Calculated properties

Q: What does transition-state theory on r2SCAN+rVV10 give for trichloro(cyclopentadienyl)hafnium adsorbed on a full inhibitor layer of acetylacetone (enol) (bound by Hacac + OH* → C5H7O2* + H2O; 3.3 per nm²) on amorphous HfO2 with 6.7 OH per nm² (1.19 nm² cell) (remark: not checked against measurements; one patch of a glass that a learned potential made; with estimated vibrations)?
A: The log10 of the first-order rate constant for molecular desorption in s⁻¹ at 150 °C is 12.2.